We ran r2SCAN meta-GGA on diffusion of interstitial Ta in TiSi2 (Cmcm) (axes a < c < b) and found that its magnetic moment of Ta (at the transition state) is 0 μB, its relaxation volume (at the transition state) is 28.3 Å³, its shortest Ta-Si distance (at the transition state) is 2.46 Å and its shortest Ta-Ti distance (at the transition state) is 2.61 Å.
When a rocksalt-structured MgO/ZnO superlattice with (111) interfaces (2 and 2 cation planes in turn, stress-free, space group R-3m, pseudocubic axes a ≤ b ≤ c) is calculated with DFT-LDA (remark: the same calculation in r2SCAN+rVV10 missed its lab check), the soft-mode frequency along a is 239 cm-1, the soft-mode frequency along b is 239 cm-1, the soft-mode frequency along c is 239 cm-1, the soft-mode share of the ionic permittivity along a is 0.30, the soft-mode share of the ionic permittivity along b is 0.30 and the soft-mode share of the ionic permittivity along c is 0.30.
When a defect pair of substitutional Zn on the Al site and substitutional Ga on the Al site in alpha-Al2O3 (R-3c) (charge +1, spin 1, about C1 symmetry, nucleus: Zn with 6 O at 1.92 to 2.23 Å, part of the defect, 2.23 Å from the atom with the most spin) is calculated with PBEsol on HSE06 geometries (remark: HSE06, which gave the structure, may spread the hole too far; the isotropic part lacks core polarization), the isotropic ⁶⁷Zn hyperfine coupling a is -25.6 MHz and the axial ⁶⁷Zn hyperfine coupling b (A∥ = a + 2b) is -2.97 MHz.
When the transition state of the gas-phase silylation RuOF4 + SiHCl3 → RuO(SiCl3)F3 + HF (singlet path) is calculated with ωB97X-D3(BJ), the H-F distance (forming bond) is 1.36 Å and the H-F Mayer bond order (forming bond) is 0.23.
When a surface Zr atom (bonded to 6 O, and to O of the adsorbate; 1.7 Å below the adsorbate-free surface's top heavy atom) beside intact adsorbed BuOH on OH-terminated m-ZrO2(-111) (4.5 bridging OH nm⁻²) (coverage 0.75 per nm²) is calculated with r2SCAN ΔSCF on r2SCAN+rVV10 geometries (remark: its lab check passed, but had no case like this; a bond of the surface opens; less sure for a transition metal in a compound), the core-level Zr 3d5/2 binding-energy shift (relative to the substrate's own line) is 0.04 eV, the initial-state part of the Zr 3d5/2 shift (relative to the substrate's own line) is -0.03 eV and the final-state (screening) part of the Zr 3d5/2 shift (relative to the substrate's own line) is 0.07 eV.
We ran r2SCAN + transition-state theory on amorphous indium magnesium oxide (In:Mg = 5:1 in atomic ratio) with interstitial hydrogen (mean over samples) (remark: a learned potential made the glass; the activation energy is too high, to judge by measurements on In-Ga-Zn oxides) and found that its log10 of the defect's diffusivity in cm²/s (charge +1, at 100 °C) is -18.1, its log10 of the defect's diffusivity in cm²/s (charge +1, at 200 °C) is -14.6, its log10 of the defect's diffusivity in cm²/s (charge +1, at 300 °C) is -12.3 and its log10 of the defect's diffusivity in cm²/s (charge +1, at 400 °C) is -10.8.
When a defect pair of substitutional N on the O site and substitutional N on the O site in MgO (charge +2, D2h symmetry, local vibrational mode: the 2nd highest of 2) is calculated with r2SCAN meta-GGA (remark: its lab check passed, but had no case like this), the harmonic wavenumber is 748 cm-1 and the harmonic wavenumber (¹⁵N in place of ¹⁴N at both of the defect's N) is 738 cm-1.
We ran r2SCAN+rVV10 on a bilayer of GaSe-type In2SeTe (Te-In-In-Se from the bottom) on GaSe-type In2SeTe (Se-In-In-Te from the bottom) in AbbA BccB stacking (sites lettered from the bottom, anions in capitals) (remark: not checked against measurements) and found that its valence band maximum relative to the vacuum above (at 0.19 of the way from Γ to K) is -5.774 eV, its share of the valence band maximum on layer 1 from the bottom is 48 %, its share of the valence band maximum on layer 2 from the bottom is 52 %, its conduction band minimum relative to the vacuum above (at Γ) is -4.488 eV, its share of the conduction band minimum on layer 1 from the bottom is 52 % and its share of the conduction band minimum on layer 2 from the bottom is 48 %.
We ran ωB97M-V/SMD//B3LYP-D4 on the reaction of the OH⁻ anion with Hf(OH)3–OHf(OH)3 (model compound for HfO2) that cleaves the Hf–O linkage in water (6 further explicit waters, etchant at 1 mol/L, hydrolysis) (remark: this method missed its lab check; the change with temperature is unreliable; the metal has fewer neighbors than in many solids, so may react far more easily than its film; the metal may hold too few waters; ωB97M-V's barriers on metals are below measured ones; forms with a further bridge, which can be much lower, were left out) and found that its Gibbs energy barrier at 80 °C (largest rise from the reactants or any minimum reached first) is 51.4 kJ/mol and its log10 of the Eyring rate per bond in s⁻¹ (80 °C, 1 mol/L of etchant) is 5.3.
We ran r2SCAN meta-GGA on a Ga atom (bonded to 4 O; 3.92 Å from the defect) at interstitial H (charge -1; as H on metal; nearest metals In at 1.7 Å, In at 2.3 Å, Ga at 3.0 Å, In at 3.1 Å and Ga at 3.1 Å) in amorphous In-Ga oxide (In:Ga = 1:2) (remark: such values missed their lab check; a learned potential made the glass; usually not the lowest form at this charge; the sign means little, as η is near 1) and found that its quadrupole coupling C_Q of ⁷¹Ga is 18.1 MHz and its field-gradient asymmetry η is 0.97.
When the 36 In atoms in amorphous In-Ga-Zn-O (In:Ga:Zn = 3:2:1) (defect-free, quenched sample 7) is calculated with LAK on r2SCAN geometries (remark: such values missed their lab check, which had only other elements; a learned potential made the glass), the mean size of the quadrupole coupling C_Q of ¹¹⁵In (over all) is 193 MHz, the mean size of the quadrupole coupling C_Q of ¹¹⁵In (over the 13 bonded to 5 O) is 252 MHz and the mean size of the quadrupole coupling C_Q of ¹¹⁵In (over the 22 bonded to 6 O) is 161 MHz.
When a defect pair of substitutional Ta on the Sn site and substitutional Ga on the Sn site in tetragonal rutile SnO2 (charge +1, spin 1/2, about Cs symmetry, nucleus: Sn with 6 O at 2.03 to 2.21 Å, 2.21 Å from the atom with the most spin) is calculated with PBEsol on HSE06 geometries, the net spin on the atom (in its Voronoi cell) is -0.005 electrons.
We ran HSE06 hybrid DFT on a defect pair of the H interstitial and a Si substitutional in Ge (at the measured lattice, charge 0, spin 1/2, about C3v symmetry, nucleus: H with 1 Si at 1.59 Å and 1 Ge at 1.74 Å, part of the defect, 1.74 Å from the atom with the most spin) (remark: this charge is never the stable one; probably depends on the cell's size) and found that its isotropic ¹H hyperfine coupling a is -52.1 MHz, its axial ¹H hyperfine coupling b (A∥ = a + 2b) is 14.4 MHz, its net spin on the atom (in its Voronoi cell) is 0.092 electrons, its net s spin on the atom (in its PAW sphere) is -0.013 electrons and its net p spin on the atom (in its PAW sphere) is 0.008 electrons.
We ran rev-vdW-DF2 on adsorbed SiH3 on the silicon-terminated (111) surface of NiSi2 already bearing 1.7 PF3 per square nanometer (1.15 nm² cell) (remark: an adsorbed state may be short-lived) and found that its shortest bond from adsorbate Si to surface Si is 2.34 Å and its Si-H bond length within the adsorbate is 1.50 Å.
We ran r2SCAN meta-GGA on an additional germanium atom in the amorphous Ni55W45 matrix (relaxed from the largest voids, mean over sites) (remark: this method missed its lab check; a learned potential made the glass; other atoms move most in some hops; some hops end in hardly any well; single hops understate the barrier to diffusion) and found that its barrier of the easiest single hop is 1.75 eV.
We ran ωB97M-V/C-PCM//B3LYP-D4 on water attack on cluster-modeled SiO2 (SiF3-OSiH3) with Si-O bond rupture in aqueous solution (no further explicit waters, etchant at 1 mol/L, associative path) (remark: this method missed its lab check) and found that its Gibbs energy of the product complex relative to the separated reactants (25 °C) is 20.7 kJ/mol.
When gaseous Sn(GeH3)Cl3 (name: trichloro(germyl)tin) is calculated with G0W0@ωB97X-D3(BJ)//ωB97X-D3(BJ) (remark: not checked against measurements), the binding energy of occupied level 2 (counted from the highest, with levels of like energy grouped) is 11.8 eV, the binding energy of occupied level 3 (counted from the highest, with levels of like energy grouped) is 12.2 eV, the binding energy of occupied level 4 (counted from the highest, with levels of like energy grouped) is 13.0 eV, the binding energy of occupied level 5 (counted from the highest, with levels of like energy grouped) is 13.2 eV, the binding energy of occupied level 6 (counted from the highest, with levels of like energy grouped) is 13.7 eV and the binding energy of occupied level 7 (counted from the highest, with levels of like energy grouped) is 16.7 eV.
When 2H-WSe2 (P63/mmc) containing 2.0×10²¹ cm⁻³ substitutional Ti_W defects (12.5% of W sites) (bulk layered crystal, periodic array of neutral dopants, at the undoped r2SCAN+rVV10 lattice, no spin-orbit coupling) is calculated with r2SCAN on r2SCAN+rVV10 geometries (remark: not checked against measurements; its carriers are neither clearly free nor bound), the energy of the conduction valley at 0.25 of the way from K to H relative to the band edge (undoped host) is 0.255 eV, the change on doping in the energy of the conduction valley at 0.25 of the way from K to H relative to the band edge is -0.020 eV and the depth of the valence valley at K below the valence band edge (undoped host) is 0.225 eV.
When an O atom (bonded to 2 Ga and 1 Zn; 2.69 Å from the defect) at interstitial H (charge -1; as H on metal; nearest metals Ga at 1.5 Å, Ga at 2.5 Å, Ga at 2.8 Å, Ga at 3.0 Å and Ga at 3.1 Å) in amorphous Ga-Zn oxide (Ga:Zn = 2:1) is calculated with HSE06 on r2SCAN geometries (remark: such values missed their lab check; a learned potential made the glass; usually not the lowest form at this charge), the quadrupole coupling C_Q of ¹⁷O is 5.15 MHz.
We ran BEEF-vdW on rev-vdW-DF2 geometries on an ordered monolayer of the thiol C6H5F9S (R-SH → RS* + ½ H2, R = 1H,1H,2H,2H-perfluorohexyl) on unmodified rhodium (111) (remark: this kind of calculation missed its lab check) and found that its packing density with the lowest energy per molecule (out of 2.3, 2.68 and 3.22) is 3.22 molecules/nm².
We ran HSE06 hybrid DFT on As on S's site in Ge4SeS3 (P-1) (an ordered alloy, on the 2i site with 3 Ge neighbours at a mean 2.44 Å) (remark: not checked against measurements) and found that its lowest stable charge is -1 e.
When an O atom (bonded to 2 In and 2 Zn at 2.04 to 2.28 Å) in amorphous In-Zn oxide (In:Zn = 1:2) (defect-free, quenched sample 5) is calculated with LAK on r2SCAN geometries (remark: such values missed their lab check; a learned potential made the glass), the quadrupole coupling C_Q of ¹⁷O is -2.67 MHz.
When anatase TiO2 with 1 In for Ti and 1 F for O in 16 formula units (lowest arrangement found, stress-free) is calculated with HSE06 on r2SCAN+rVV10 geometries (remark: the same calculation in r2SCAN+rVV10 missed its lab check; these methods wrongly put other TiO2 phases below rutile), the energy relative to the rutile phase is -71.0 meV per formula unit.
When the band of the wag of NH2 bonded to Hf (2 modes per cell) at the reacting site before the step N-H* + N-Hf(NH2)3* → (N)2Hf(NH2)2* + NH3 (earlier: HfCl4 binds at N-H and loses Cl as HCl, then NH3 replaces the grafted group's Cl with NH2, releasing HCl (three times)) on β-Si3N4(0001) with NH2 and NH coverages of 6.0 and 6.0 nm⁻² (1.5 nm² cell) is calculated with rev-vdW-DF2 (remark: not checked against measurements; less sure, as it couples to atoms that were held), the infrared intensity (per cell, field normal to the surface) is 9.4 km/mol.